First-principles data

gas-phase reaction AlEt3(PH3) → AlEt3 + PH3 | PBE0-D3(BJ) | Al-P bond distance to the departing ligand in the reactant complex 2.585 Å | total Wiberg-Mayer bond order to the leaving ligand 0.47 | reciprocal of the compliance constant of the bond that breaks 43 N/m | Bader charge of the leaving ligand in the reactant 0.03 e | electronic dissociation energy with fragments kept at their geometries in the reactant 74 kJ/mol
reaction Mo(N(CH3)2)2* + H* → Mo(N(CH3)2)* + HN(CH3)2* on Mo(111) | harmonic transition-state theory on optB88-vdW//rev-vdW-DF2 (remark: the same calculation in rev-vdW-DF2 missed its lab check on barriers) | lg(k_rev/s⁻¹) at 300 °C, site-normalised, unit coverages 7.9
single Ir adatom at an A-type step on Ir(111) with In in every other edge site | RPBE (remark: the adatom is metastable, as it's lower once it enters or rearranges the surface; the added element's arrangement is assumed) | adatom energy at the step bottom relative to the terrace -1.228 eV
Al/Sc-terminated L12 Al3Sc(110) with a flat, clean surface, (1×1) surface cell | r²SCAN + Boltzmann transport (remark: this method missed its lab check on pure metals) | degree of diffuse electron scattering, 1 - p (0 when purely specular) 0.160 | resistivity increase due to surface scattering times film thickness, per surface, for thick films, averaged over the direction of current flow 3.97 μΩ cm nm | Δρ·d per surface, thick-film limit, I ∥ [001] 4.22 μΩ cm nm | Δρ·d per surface, thick-film limit, I ∥ [1-10] 3.72 μΩ cm nm | unrelaxed 1 − p, with p the Fuchs specularity parameter (0 for specular reflection) 0.176 | Δρ·d per surface, thick-film limit, p = 0 24.74 μΩ cm nm
the gas-phase ion-pair formation e⁻ + BCl(OH2) → B(OH2)⁺ + Cl⁻ + e⁻ | B2GP-PLYP-D3(BJ)//ωB97X-D3(BJ) (remark: not checked against measurements) | thermochemical reaction threshold ΔE(0 K) 7.83 eV
orthorhombic CaAg (space group Cmcm), single-crystalline, (011) top surface, in-plane current with I ⟂ [100], specularity parameter p = 0 at all surfaces | r²SCAN + a Boltzmann size-effect model (remark: not checked against measurements; its bulk resistivity comes from a calculation that missed its lab check) | ρ_film (5 nm, 295 K) 31.2 uOhm cm | ρ_film (10 nm, 295 K) 22.3 uOhm cm | ρ_film (20 nm, 295 K) 17.4 uOhm cm
Ca-Hf co-doped wurtzite GaN with 12.5% Ca and 12.5% Hf on the cation sites, relaxed lattice parameters and positions (zero stress), one Ga36Ca6Hf6N48 SQS, no configurational averaging | r²SCAN (remark: the same calculation in r2SCAN+rVV10 missed its lab check) | high-frequency relative permittivity ε∞ perpendicular to c 5.70 | εzz^∞ (z ∥ c) 5.87
gas-phase reaction GaMe2(NSi2H6) → GaMe2 + NSi2H6, NSi2H6: disilylamido | ωB97M(2)//PBE0-D3(BJ) (remark: not checked against measurements) | BDE at 298 K 430.4 kJ/mol
densified vitreous SiO2, one triplet O2 molecule, at one cell's bottleneck, in a ring of 10 Si and 10 O atoms, centred 1.96 Å from the nearest atom of the undisturbed glass, closest contact O to O 2.38 Å, at the transition state | r²SCAN+rVV10 (remark: the glass is a bond-switching model; the search can miss sites where the gas takes an electron or reacts) | net AIM charge on the molecule -0.05 e | retained fraction of the free molecule's spin moment, m/m_free 0.98 | bond distance within the molecule 1.225 Å | largest single-atom displacement of the glass network 0.49 Å | deformation energy of the glass 0.44 eV
non-crystalline InGaZnO4, Zn atom (bonded to 4 O; 3.46 Å from the defect) at interstitial H (charge +1; as a hydroxyl; nearest metals Zn at 2.4 Å, In at 2.7 Å, In at 2.9 Å, Zn at 2.9 Å and In at 2.9 Å) | r²SCAN (remark: not checked against measurements; a learned potential made the glass; includes a lasting rearrangement of the glass; without the cell's charged background, about 0.2 eV higher per unit of positive charge; with the core hole its sign may differ) | initial-state contribution to the Zn 1s binding energy shift from the average over Zn atoms in the defect-free film -0.29 eV | defect-induced initial-state shift in the Zn 1s binding energy of the same atom -0.22 eV
the gas-phase dissociative electron attachment e⁻ + Ge(SH)2 → Ge(SH) + SH⁻ | ωB97M-V//ωB97X-D3(BJ) (remark: not checked against measurements) | thermochemical reaction threshold ΔE(0 K) 0.97 eV
one iron atom on an unsupported hexagonal BN monolayer with a 21.8° tilt boundary of five- and seven-membered rings, with N-N bonds | HSE06+rVV10 on r²SCAN+rVV10 geometries (remark: not checked against measurements) | Eb for penetration through the sheet, from the most stable site 1.73 eV
rutile titanium dioxide (space group P4_2/mnm), P_i, chemical potentials referenced to the elemental phases | HSE06 (remark: a lower state may be missing; an unsure finite-size correction; not checked against measurements) | formation energy ΔEf with the Fermi level at the center of the bandgap -5.97 eV | stable charge state q at midgap EF 5 e | defect formation energy of the +5 charge state for EF at the valence band edge -14.49 eV
reaction of water with SiF3–CH2CH2SiH3 (model compound for SiC or SiCO) that cleaves the Si–C linkage in aqueous solution, associative reaction in pure water with 3 more waters included explicitly | PBE0-D3(BJ)/SMD//B3LYP-D4 (remark: this method missed its lab check) | Δ‡G at 25 °C (greatest increase from the reactants or any preceding local minimum) 141.8 kJ/mol | log10 of the Eyring rate constant per bond (s⁻¹) in pure water at 25 °C -12.0
monoclinic Al7BN8 (space group Cm), Si_Al, alloy with ordered site occupancy, 4b crystallographic site with 4 adjacent nitrogen atoms, 1.88 Å away on average | r²SCAN (remark: this charge state isn't settled; may be far off, from a poor partition) | silicon Bader net charge at a total defect charge of +1 3.17 e | silicon Bader net charge at a total defect charge of -1 3.15 e
dissociation of adsorbed CHOH into adsorbed COH and an adsorbed H atom on Ni-terminated δ-Ni2Si(100) (axes b < a < c) | rev-vdW-DF2 (remark: not checked against measurements) | energy change of the surface reaction, each species adsorbed on its own 0.34 eV
silicon-I, vanadium on a lattice site, 300 K, defect conc. 1E20/cm3, q = -1, 2 unpaired e⁻, relaxation-time approx., excl. free-carrier scattering | HSE06 (partly with r²SCAN force constants) + T-matrix and Boltzmann transport (remark: the same calculation in r2SCAN missed its lab check on dopants that give free carriers; leaves out scattering by the defect's spin or reorientation; from a small supercell, whose images affect the defect strongly) | 50% accumulation frequency of the lattice thermal conductivity 1.5 THz | phonon mean free path (MFP) at which cumulative κ reaches 50% of the total 1600 nm
gas-phase dissociative electron attachment e⁻ + GeMe3I → GeMe2I⁻ + CH3 | ωB97M-V//ωB97X-D3(BJ) (remark: not checked against measurements) | thermochemical reaction threshold ΔE(0 K) 1.08 eV
hexagonal silicon carbide (SiC) (space group P6_3mc), Si vacancy in the core of the Si-core 30° partial of Shockley type on the basal plane, 4H polytype, Burgers vector 1/3⟨1-100⟩, line along ⟨11-20⟩, glide plane (0001), core structure: glide set, with its core atoms paired along the line, one defect per 12.3 Å of line | HSE06 on r²SCAN geometries (remark: not checked against measurements; a neighbour fills the vacancy at the core or in the bulk) | thermodynamically stable defect charge state at the core, midgap Fermi level 1 e | stable q (bulk site, EF − EV = Eg/2) 1 e | ε(+2/+1) − E_VBM,bulk at the core 1.09 eV | ε(+1/-1) − E_VBM,bulk at the core 1.75 eV | ε(-1/-2) − E_VBM,bulk at the core 2.31 eV | (+2/+1) transition level above the bulk valence band maximum for the defect in bulk material 1.31 eV
SiH4 on beta-Si3N4 (10-10) having 4.5 NH2/nm² plus 4.5 NH/nm², not dissociated, surface concentration 0.76E14 cm-2 | RPA@PBEsol//r²SCAN+rVV10 (remark: not checked against measurements) | adsorption energy E_ads (negative = exothermic) -0.19 eV
amorphous indium-zinc oxide (1:3 In:Zn), Zn atom (bonded to 4 O at 1.89 to 2.08 Å), pristine, quenched model 3 | r²SCAN with semicore states (remark: such values missed their lab check; a learned potential made the glass) | ⁶⁷Zn quadrupolar coupling constant C_Q 22.3 MHz
bare monoclinic HfO2(-111), reaction HfCl3* → HfCl2* + Cl* (further dissociation; following HfCl4 → HfCl3* + Cl*; the grafted Hf is bonded to two O of the surface), A = 1.31 nm² per surface cell | transition-state theory on HSE06-D3(BJ)//r²SCAN+rVV10 (remark: not checked against measurements) | log₁₀ of the first-order rate constant for crossing the barrier from the start of the path, in s⁻¹, at 100 °C 4.5 | log₁₀ of the first-order rate constant for crossing the barrier from the start of the path, in s⁻¹, at 200 °C 6.1 | log₁₀ of the first-order rate constant for crossing the barrier from the start of the path, in s⁻¹, at 300 °C 7.2 | log₁₀ of the first-order rate constant for crossing the barrier from the start of the path, in s⁻¹, at 400 °C 7.9
bare bixbyite In2O3(111), reaction In* + 3 HCl(g) + 2 PMe3(g) → In vacancy holding 3 H + InCl3(PMe3)2(g) at a top In atom (originally bonded to 5 O), 1.78 nm² cell | rev-vdW-DF2//r²SCAN+rVV10 (remark: not checked against measurements) | overall reaction energy, normalised to the number of atoms removed -3.59 eV
bare W(110), methoxo(methyl)bis(methylcyclopentadienyl)hafnium adsorbed on a full inhibitor layer of butylphosphonic acid (bound by BuPO3H2 → PC4H10O3* + ½ H2; 5.4 per nm²), less one molecule per cell,, 1.48 nm² cell | r²SCAN+rVV10 (remark: not checked against measurements; the reference layer relaxed to a lower form) | energy of molecular adsorption, with negative values meaning bound -0.64 eV